loss of one H atom from adsorbed H2O to the surface, forming OH* and H*, on Si-terminated CoSi2(111) by RPBE//rev-vdW-DF2 (remark: not checked against measurements) => ΔE_rxn (species adsorbed separately) -0.63 eV
gas-phase dissociative ionization e⁻ + Sn(OH)(Me-amd) → Sn(OH) + Me-amd⁺ (rearranged) + 2 e⁻, Me-amd: N,N'-dimethylacetamidinato by r²SCAN-D4//ωB97X-D3(BJ) (remark: not checked against measurements) => minimum energy thermochemically required for the reaction at 0 K 11.61 eV
a 6-atom Ni cluster on θ-TaN(0001), with a full layer of NH in the places of the next N, lowest form found, unreacted with the surface by RPBE (remark: the same calculation in r2SCAN+rVV10 missed its lab check; a larger cell may hold a lower, longer shape; rests on an intact structure that is metastable against reacting with the surface; an idealized termination) => energy gain per atom on clustering of isolated adatoms (positive if clustering is favorable) 0.63 eV, energy required to detach a single atom from the cluster onto the bare surface as an isolated adatom 1.27 eV, formation energy per atom relative to the bulk metal 1.78 eV, per-atom atomisation energy of the adsorbed cluster into gas-phase atoms, leaving the clean slab 2.36 eV, ΔE of fission into supported clusters of size 4 and 2 1.60 eV
reaction Ru(CO)(NH3)(g) → Ru(NH3)(g) + CO(g) by r²SCAN-D4//ωB97X-D3(BJ) (remark: not checked against measurements; a ground state's spin is unsure) => BDE at 0 K 3.22 eV
gaseous S2F2, name: disulfur difluoride by r²SCAN-D4//ωB97X-D3(BJ) => AIE 10.13 eV
amorphous In-Ga-Zn oxide (In:Ga:Zn = 3:1:1), O atom (bonded to 3 In; 3.98 Å from the defect) at an O vacancy holding one H (charge -1; as H on metal; the missing O was bonded to 2 In and 1 Ga; nearest metals Ga at 1.9 Å, In at 2.2 Å, In at 2.5 Å, In at 3.5 Å and In at 3.7 Å) by r2SCAN (remark: not checked against measurements; a learned potential made the glass; it may ionize in a larger cell; metals trap two of the electrons, and in HSE06 such forms are almost never as stable as charge +1; without the cell's charged background, about 0.2 eV higher per unit of positive charge; with the core hole its sign may differ) => O 1s binding energy shift in the initial-state approximation, relative to the O mean in the pristine film -0.51 eV, defect-induced initial-state shift in the O 1s binding energy of the same atom 0.02 eV
adsorbate-free Cu(111), one impact of a neutral 75 eV Ar atom, incident along the normal, aimed at a point 0.1 Å from the highest Cu atom, on a line that passes 0.10 Å from Cu at the top and 1.36 Å from Cu 2.1 Å below the top, slab at 0 K, depths below the host's highest atom, negative above it by r²SCAN molecular dynamics (remark: the pseudopotentials make the closest collision's repulsion too high; one trajectory, not a mean) => kinetic energy carried by the projectile 24.4 fs into the trajectory 5.56 eV, kinetic energy carried by the projectile 35.3 fs into the trajectory 6.69 eV, kinetic energy carried by the projectile 46.5 fs into the trajectory 7.02 eV, kinetic energy carried by the projectile 58.3 fs into the trajectory 7.14 eV, kinetic energy carried by the projectile 69 fs into the trajectory 7.16 eV, kinetic energy carried by the projectile 80 fs into the trajectory 7.17 eV
isolated neutral Si–Kr atom pair, lowest electronic state found, head-on collision, by centre-of-mass energy by scalar-relativistic r²SCAN (remark: not checked against measurements) => minimum interatomic separation R_min in a collision at 1000 eV 0.508 Å, minimum interatomic separation R_min in a collision at 3000 eV 0.3317 Å
wurtzite AlN (P63mc), As on Al's site, in its lowest form at each charge by HSE06 (remark: not checked against measurements) => Ω_rel at q = 0 7.2 Å3, rate of change of formation energy with (001) in-plane biaxial tensile strain at charge 0 -8 meV/%, strain derivative of the defect formation energy under uniaxial tension along [100], charge state 0 -3 meV/%
amorphous HfO2 with 6.7 OH per nm², WCl5 adsorbed, 1.19 nm² cell, gas at 10 Pa by transition-state theory on HSE06-D3(BJ)//r²SCAN+rVV10 (remark: not checked against measurements; includes a rearrangement of the surface; one patch of a glass that a learned potential made) => log10(equilibrium coverage) of the molecularly adsorbed species at 250 °C, as a fraction of sites and with reactions neglected 0.0
the aqueous reaction NH2OH + Si(NH2)3(NHSiH3) → Si(NH2)3(ONH2) + SiH3(NH2), undissociated molecules at 1 mol/L in pure water, no explicit solvent by ωB97M-V/SMD//B3LYP-D4 (remark: checked against only a few measurements) => change in Gibbs energy on reaction at 25 °C -27.7 kJ/mol, reaction energy (electronic, no ZPE or thermal corrections) -19.6 kJ/mol
loss of one I atom from adsorbed AlFI to the surface, forming AlF* and I*, on Al-terminated Al3Ta(110) by harmonic transition-state theory on RPBE//rev-vdW-DF2 (remark: the saddle has no imaginary mode on a rigid slab) => log10 of the forward rate constant in s⁻¹ at 200 °C 7.7, log10 of the forward rate constant in s⁻¹ at 300 °C 8.7, log10 of the forward rate constant in s⁻¹ at 400 °C 9.4, lg(k_rev/s⁻¹) at 300 °C, site-normalised, unit coverages 10.0
Ti adatom on the Se side of free-standing monolayer Janus 2H-MoSSe by dielectric-dependent range-separated hybrid r²SCAN (remark: such values missed their lab check) => trap level E_t − E_v (+/2+) 0.36 eV, trap depth E_c − E_t (+/2+) 2.23 eV, (+2/+1) charge transition level relative to the vacuum level -5.97 eV
loss of one H atom from adsorbed NH3 to the surface, forming NH2* and H*, on Si-terminated TaSi2(10-12) by RPBE//rev-vdW-DF2 (remark: not checked against measurements) => ΔE_rxn (species adsorbed separately) -0.50 eV
gallium oxide (C2/m), β-gallia-type structure, axes b < c < a, β = 104°, in tension along [001], other stresses relaxed by r2SCAN => tensile modulus at low strain 251 GPa
NiCl2(10-14) plus one NiCl2 unit, reaction Ni* + 2 Cl* + NH3(g) → NiCl2(NH3)(g) at the added Ni atom (originally bonded to 4 Cl), 1.44 nm² cell by ωB97M-V//r²SCAN+rVV10 (remark: not checked against measurements) => overall reaction energy, normalised to the number of atoms removed 0.19 eV